* copper (space group Fm3̄m), Mn_Cu-O_i pair, 108-site supercell, pair separation 3.05 Å, 3 common host neighbors, O coordinated by 6 Cu: r2SCAN meta-GGA shortest O-Cu distance 1.96 Å